DFT results

DFT-PBEsol gives the (100) surface of In4GaSb5 (space group Imm2) (4.6 Å film) a surface energy of 0.40 J/m2.
PBE+D3(BJ) predicts that PbCdSe2 (space group Pmn21) (remark: doubtful: it includes the strain energy of another functional's geometry) has an energy of formation of -0.48 eV/atom.
HSE06@PBE predicts that AlIn₂GaO₆ (space group R3) has a calculated band gap of 3.48 eV.
DFT-PBEsol gives WGe₂ (space group I4/mmm) a density of states within about 0.2 eV of the Fermi level of 0.280 states/eV per atom and a mean Fermi velocity of 4.644 10⁵ m/s.
revPBE gives a (112̄0)-oriented NiTeSe surface (space group P3m1) (slab thickness = 3.7 Å) an electron affinity of 4.39 eV.
DFT-PBEsol gives a neutral vacancy on the indium sublattice in wolframite InTaO₄ (24 atoms/cell) a mean outward shift of the defect site's first shell of neighbours of 0.065 Å and a largest shift of a host atom of 0.332 Å.
DFT-PBE predicts that a neutral vacancy on the manganese sublattice in beta-MnO₂ (space group P4₂/mnm) (24 atoms/cell) has a density of states within about 0.4 eV of the Fermi level of 0.469 states/eV per atom, a spin polarisation near the Fermi level of -15.39 %, a net spin moment of the cell of 3.593 μB and a largest spin moment on one atom of 2.279 μB.
DFT-PBEsol gives Ir2P (space group Fm-3m) a density of states within about 0.4 eV of the Fermi level of 0.356 states/eV per atom.
PET-OMat-S (machine-learned potential) gives a (001)-oriented GeO₂ surface (space group I4₁/amd) (slab thickness = 11.4 Å) a surface energy of 1.68 J/m2.
DFT-PBE predicts that a (110)-oriented B2 CoFe surface (space group Pm3̄m) (slab thickness = 10.0 Å) has a density of states within about 0.2 eV of the Fermi level of 0.659 states/eV per atom, a spin polarisation near the Fermi level of -46.07 % and a largest spin moment on one atom of 2.879 μB.
DFT-PBE gives a (101̄0)-oriented CdZrN₂ surface (space group R3̄m) (slab thickness = 3.8 Å) a calculated smallest direct gap of 0.388 eV.
DFT-PBE gives nickel incorporated on the cobalt sublattice in calcite-type CoCO₃ (on 1 of 8 sublattice sites) a net spin moment of the cell of 1 μB and a largest spin moment on one atom of 2.580 μB.
DFT-PBEsol gives Li₂CrO₄ (space group Cmcm) a lattice constant a of 5.663 Å, a lattice constant b of 8.437 Å and a lattice constant c of 6.237 Å.
DFT-PBE gives a freestanding sheet of CrBr₃ a largest spin moment on one atom of 3.183 μB.
optB88-vdW gives fluorine incorporated on the carbon sublattice in HfZr₃CN₃ (space group P3m1) (on 1 of 4 sublattice sites) (remark: doubtful: it includes the strain energy of another functional's geometry) a substitution energy of -2.74 eV.
DFT-r2SCAN gives a (010)-oriented monoclinic NaOH surface (slab thickness = 8.4 Å) a calculated smallest direct gap of 3.295 eV.
DFT-PBEsol gives a (0001)-oriented C40 VSi₂ surface (space group P6₂22) (slab thickness = 8.4 Å) a surface energy of 2.38 J/m2.
DFT-PBEsol predicts that Rb2Mg8YLuSb8 (space group C2/m) (remark: doubtful: the gap is so narrow that the bands may be inverted) has a hole mass (harmonic mean over directions) of 0.183 m_e.
DFT-PBEsol gives CoPtSi₂ (space group Pmc2₁) (remark: without LO-TO splitting) a top optical phonon of 439 cm-1.
AM05 predicts that bismuth incorporated on the germanium sublattice (4-fold site) in Ge₅SiN₈ (space group R3̄m) (on 1 of 10 sublattice sites) (remark: doubtful) has a net spin moment of the cell of 0.238 μB and a largest spin moment on one atom of 0.039 μB.
DFT-PBEsol gives the (001) surface of Mg2ZnSi2 (space group P2/c) (6.7 Å film) a surface energy of 0.88 J/m2.
MACE-MPA-0 (machine-learned potential) gives nickel incorporated on the cobalt sublattice in Fe₇Co (space group Im3̄m) (on 1 of 4 sublattice sites) a substitution energy of 0.23 eV.
DFT-PBE gives Hf₄CN (space group Cmmm) a volume of 16.0 Å³/atom.
SevenNet-l3i5 (machine-learned potential) predicts that AgBi2S3Br (space group P21/m) has a bulk modulus of 42 GPa.
DFT-PBEsol predicts that a (010)-oriented SnGeTe₂ surface (space group Cm) (slab thickness = 8.6 Å) has an ionization energy of 4.48 eV.
AM05 gives MnFe₆Co (space group P4/mmm) a density of states within about 0.4 eV of the Fermi level of 1.024 states/eV per atom, a spin polarisation near the Fermi level of 24.29 % and a largest spin moment on one atom of 2.300 μB.
DFT-PBEsol gives the (010) surface of La2HgPbSi2 (space group Imm2) (4.6 Å film) a density of states within about 0.2 eV of the Fermi level of 0.536 states/eV per atom.
DFT-PBEsol gives hafnium incorporated on the zirconium sublattice in t-ZrO₂ (on 1 of 8 sublattice sites) a lattice constant a of 3.583 Å, a lattice constant c of 5.170 Å and a change in volume per atom of -0.348 %.
DFT-PBEsol gives Pt6CoNiSi8 (space group Cm) an energy of formation of -0.72 eV/atom.
DFT-PBEsol predicts that a (110)-oriented B11 TiAg surface (space group P4/nmm) (slab thickness = 8.1 Å) has a work function of 4.05 eV.
DFT-PBE predicts that BaTeO₄ (space group I4₁/a) has a mean electron mass of 0.51 m_e.
DFT-PBEsol predicts that the (100) surface of HfWO4 (space group Cmmm) (10.1 Å film) has a work function of 4.82 eV.